Simulation summary

| Compound | Symmetry | Theory | Remark | Energy relative to the I-4m2 order [meV/atom] |
|---|---|---|---|---|
| RbNaCdTe2 | P2/c, #13 | LDA | doubtful: it includes the strain energy of another functional's geometry | -3.592 |